I41/amd LuPO4(100) on Pnma GeS(100); r2SCAN+rVV10 with HSE06 band edges; valence offset (film less substrate): -3.80 eV; conduction offset (film less substrate): 2.80 eV
P-3m1 La2O2S(01-11) on C2/c BiVO4(110), fit 2; r2SCAN+rVV10 with HSE06 band edges; valence offset (film less substrate): 0.800 eV; conduction offset (film less substrate): 1.74 eV
P2₁/m TiS₃(001) covered by I4/mmm BaO₂(001); r2SCAN+rVV10 with HSE06 band edges; valence offset (film less substrate): -0.179 eV; conduction offset (film less substrate): 2.59 eV
I4/mmm Ca₄Bi₂O(001) covered by Pnnm CaCl₂(100); r2SCAN+rVV10 with HSE06 band edges; valence offset (film less substrate): -4.30 eV; conduction offset (film less substrate): 1.82 eV